Computed values

1. Ba₃CrS₅ in P6₃/mcm: r²SCAN+rVV10 electric field gradient (EFG) V_zz at barium nuclei -14.4 ×10²¹ V/m², EFG asymmetry parameter η at the Ba site 0.76, Ba quadrupolar coupling constant C_Q (absolute value) 82.0 MHz, highest nuclear quadrupole resonance frequency of barium 44.8 MHz, electric field gradient (EFG) V_zz at chromium nuclei -0.64 ×10²¹ V/m², EFG asymmetry parameter η at the Cr site 0.00
2. CdNp₂F₁₁ in Ibam: r²SCAN+U electric field gradient (EFG) V_zz at cadmium nuclei 4.20 ×10²¹ V/m², EFG asymmetry parameter η at the Cd site 0.44
3. Hf₆Al₆N in Fd3̄m: DFT (r2SCAN) electric field gradient (EFG) V_zz at hafnium nuclei -8.17 ×10²¹ V/m², EFG asymmetry parameter η at the Hf site 0.20, Hf quadrupolar coupling constant C_Q (absolute value) 666 MHz, highest nuclear quadrupole resonance frequency of hafnium 142 MHz, electric field gradient (EFG) V_zz at nitrogen nuclei 0.00 ×10²¹ V/m²
4. Sr₂EuUO₆ in P2₁/c: DFT (r2SCAN) electric field gradient (EFG) V_zz at strontium nuclei -5.80 ×10²¹ V/m², EFG asymmetry parameter η at the Sr site 0.49, Sr quadrupolar coupling constant C_Q (absolute value) 42.8 MHz, highest nuclear quadrupole resonance frequency of strontium 6.98 MHz
5. NiPt6Al2 in Fmmm: DFT (r2SCAN) electric field gradient (EFG) V_zz at nickel nuclei -3.31 ×10²¹ V/m², EFG asymmetry parameter η at the Ni site 0.39, Ni quadrupolar coupling constant C_Q (absolute value) 13.0 MHz, highest nuclear quadrupole resonance frequency of nickel 6.65 MHz, electric field gradient (EFG) V_zz at aluminum nuclei -1.04 ×10²¹ V/m², EFG asymmetry parameter η at the Al site 0.41
6. Ca₂MnPt₃Ge₄ in P4̄m2: DFT (r2SCAN) electric field gradient (EFG) V_zz at calcium nuclei 0.99 ×10²¹ V/m², EFG asymmetry parameter η at the Ca site 0.04, Ca quadrupolar coupling constant C_Q (absolute value) 0.979 MHz, highest nuclear quadrupole resonance frequency of calcium 0.210 MHz, electric field gradient (EFG) V_zz at manganese nuclei 1.55 ×10²¹ V/m², EFG asymmetry parameter η at the Mn site 0.00
7. Hf₅MnCo₄ in P4/mmm: DFT (r2SCAN) electric field gradient (EFG) V_zz at manganese nuclei 1.73 ×10²¹ V/m², EFG asymmetry parameter η at the Mn site 0.00, Mn quadrupolar coupling constant C_Q (absolute value) 13.8 MHz, highest nuclear quadrupole resonance frequency of manganese 4.15 MHz
8. ScZrAs₂ in R3̄m: DFT (r2SCAN) electric field gradient (EFG) V_zz at scandium nuclei 0.35 ×10²¹ V/m², EFG asymmetry parameter η at the Sc site 0.00, Sc quadrupolar coupling constant C_Q (absolute value) 1.87 MHz, highest nuclear quadrupole resonance frequency of scandium 0.402 MHz, electric field gradient (EFG) V_zz at zirconium nuclei -1.14 ×10²¹ V/m², EFG asymmetry parameter η at the Zr site 0.00
9. Ca2PdGa2 in C2/m: DFT (r2SCAN) electric field gradient (EFG) V_zz at palladium nuclei 5.63 ×10²¹ V/m², EFG asymmetry parameter η at the Pd site 0.19, Pd quadrupolar coupling constant C_Q (absolute value) 89.8 MHz, highest nuclear quadrupole resonance frequency of palladium 26.8 MHz
10. Zr₄TiRh₅ in P4/mmm: DFT (r2SCAN) electric field gradient (EFG) V_zz at titanium nuclei 0.51 ×10²¹ V/m², EFG asymmetry parameter η at the Ti site 0.00, Ti quadrupolar coupling constant C_Q (absolute value) 3.04 MHz, highest nuclear quadrupole resonance frequency of titanium 0.650 MHz
11. RbSnClF₂ in Cm: r²SCAN+rVV10 electric field gradient (EFG) V_zz at rubidium nuclei 3.74 ×10²¹ V/m², EFG asymmetry parameter η at the Rb site 0.26, Rb quadrupolar coupling constant C_Q (absolute value) 12.1 MHz, highest nuclear quadrupole resonance frequency of rubidium 6.10 MHz, electric field gradient (EFG) V_zz at tin nuclei -21.8 ×10²¹ V/m², EFG asymmetry parameter η at the Sn site 0.30
12. Ti3MoZn in Cmcm: DFT (r2SCAN) electric field gradient (EFG) V_zz at molybdenum nuclei -2.47 ×10²¹ V/m², EFG asymmetry parameter η at the Mo site 0.01, Mo quadrupolar coupling constant C_Q (absolute value) 1.31 MHz, highest nuclear quadrupole resonance frequency of molybdenum 0.394 MHz, electric field gradient (EFG) V_zz at zinc nuclei 0.10 ×10²¹ V/m², EFG asymmetry parameter η at the Zn site 0.80